Simulation summary

[r2SCAN+rVV10] AlGaH6 (Imma), neutral H vacancy (next to 1 Al and 1 Ga), 32-atom cell, from the pure elements (remark: doubtful: it includes the strain energy of another functional's geometry): formation enthalpy = 1.1 eV
[DFT (r2SCAN)] Hf2TiCN2 (Imm2), neutral Hf-on-Ti antisite, 30-atom cell, from the pure elements (remark: doubtful: it includes the strain energy of another functional's geometry): formation enthalpy = -0.2 eV
[r2SCAN+D4] In2Ga3AlN6 (P3m1), neutral Ga vacancy (site 1 of 3), 36-atom cell, from the pure elements: formation enthalpy = 7.7 eV
[MACE-MPA-0 (machine-learned potential)] monoclinic Ti2HfMoC4 (P2/m, No. 10), neutral hafnium-on-molybdenum antisite defect, 32-atom supercell, referenced to the pure elements: formation enthalpy = -1.8 eV
[PET-MAD-S 1.6 (machine-learned potential)] cubic Mo6PtAl (Pm-3, No. 200), neutral missing platinum atom, 32-atom supercell, referenced to the pure elements: formation enthalpy = 4.4 eV
[DFT-PBEsol] monoclinic WMoTeSe3 (Cm, No. 8), neutral oxygen interstitial defect, 24-atom supercell, referenced to the pure elements (remark: doubtful: it includes the strain energy of another functional's geometry): formation enthalpy = 0.3 eV
[DFT-PBE] ZnAl6SiN8 (Pm), neutral N vacancy (site 5 of 6), 32-atom cell, from the pure elements: formation enthalpy = 5.7 eV
[SCAN] monoclinic PtPdSi2 (P2_1/m, No. 11), neutral platinum-on-palladium antisite defect, 32-atom supercell, referenced to the pure elements (remark: doubtful: it includes the strain energy of another functional's geometry): formation enthalpy = -0.4 eV
[PBE+D3(BJ)] trigonal tellurium (P3_121, No. 152), neutral hydrogen interstitial defect, 27-atom supercell, referenced to the pure elements (remark: doubtful): formation enthalpy = 0.9 eV
[DFT-PBEsol] Pb3O4 (P42/mbc), neutral O vacancy (site 1 of 2), 28-atom cell, O-rich: formation enthalpy = 2.3 eV
[DFT-PBEsol] monoclinic ordered Si2.5Ge0.5C2 (Cm, No. 8), neutral hydrogen interstitial defect, 30-atom supercell, referenced to the pure elements (remark: doubtful: it includes the strain energy of another functional's geometry): formation enthalpy = 0.6 eV
[PET-OMat-S (machine-learned potential)] CaGa2 (P63/mmc), neutral Ga vacancy, 24-atom cell, Ga-rich: formation enthalpy = 1.6 eV
[DFT (LDA)] monoclinic Si6Ge5C (Cm, No. 8), neutral helium interstitial defect, 36-atom supercell, referenced to the pure elements (remark: doubtful: it includes the strain energy of another functional's geometry): formation enthalpy = 0.9 eV
[DFT (r2SCAN)] monoclinic ordered In0.8Al0.2As (Cm, No. 8), neutral missing arsenic atom (site 3 of 5), 30-atom supercell, referenced to the pure elements (remark: doubtful): formation enthalpy = 2.8 eV
[LAK] SnSiGe2 (R3m), neutral Sn vacancy, 28-atom cell, from the pure elements (remark: doubtful: it includes the strain energy of another functional's geometry): formation enthalpy = 1.8 eV
[rev-vdW-DF2] WMoSTe3 (P3m1), neutral Mo vacancy, 24-atom cell, from the pure elements: formation enthalpy = 2.8 eV
[LAK] monoclinic HfZr3NbN5 (Cm, No. 8), neutral missing zirconium atom (site 3 of 3), 30-atom supercell, referenced to the pure elements (remark: doubtful: it includes the strain energy of another functional's geometry): formation enthalpy = 1.3 eV
[DFT-PBE] trigonal strontium digermanide, neutral nitrogen interstitial defect, 27-atom simulation cell, Sr-rich chemical potentials: formation enthalpy = 0.8 eV
[DFT-PBE] Sn4SSeTe2 (P2/m), neutral S-on-Se antisite, under -1.5% of biaxial strain in the (001) plane (on the ordered crystal's own axes), 32-atom cell, from the pure elements: formation enthalpy = 0.1 eV
[DFT-PBEsol] rhombohedral Pb2HfZrO6 (R3m, No. 160), neutral hydrogen interstitial defect, 30-atom supercell, referenced to the pure elements: formation enthalpy = 2.3 eV
[DFT-PBEsol] Ge3Si5 (P3m1), neutral Ge vacancy (site 2 of 3), 32-atom cell, Si-rich: formation enthalpy = 3.2 eV
[PET-OMat-S (machine-learned potential)] monoclinic GeC3Si6 (Cm, No. 8), neutral missing silicon atom (site 5 of 6), 30-atom supercell, referenced to the pure elements: formation enthalpy = 1.5 eV
[DFT-PBEsol] NbSiP (P4/nmm), neutral Si vacancy, 24-atom cell, from the pure elements: formation enthalpy = 1.9 eV
[DFT-PBE] hexagonal NbMoS4 (P-6m2, No. 187), neutral niobium-on-molybdenum antisite defect, 24-atom supercell, referenced to the pure elements (remark: doubtful: it includes the strain energy of another functional's geometry): formation enthalpy = -0.4 eV